{"compound": "Ti2Ag", "space_group": "I4/mmm", "method": "r²SCAN", "density of states within about 0.2 eV of the Fermi level [states/eV per atom]": 0.590, "mean Fermi velocity [10⁵ m/s]": 3.686, "Drude plasma energy (mean over directions) [eV]": 3.925, "Drude plasma energy (in the basal plane) [eV]": 3.635, "Drude plasma energy (along c) [eV]": 4.448, "resistivity times mean free path, ρλ (mean over directions) [10⁻¹⁶ Ω m²]": 15.04}
{"compound": "Zr2Pt2GaAl", "space_group": "P-6m2", "method": "SG4", "density of states within about 0.2 eV of the Fermi level [states/eV per atom]": 0.543}
{"compound": "Ir2CuZn", "space_group": "C2/m", "method": "LDA (VWN)", "density of states within about 0.2 eV of the Fermi level [states/eV per atom]": 0.902, "mean Fermi velocity [10⁵ m/s]": 3.280}
{"compound": "Ti2SSeTe2", "space_group": "P3m1", "system": "-2.4% biaxial strain in the (0001) plane", "method": "LDA", "density of states within about 0.2 eV of the Fermi level [states/eV per atom]": 0.486, "energy relative to the unstrained cell [meV/atom]": 10.15, "mean in-plane stress, positive in tension [GPa]": -3.151}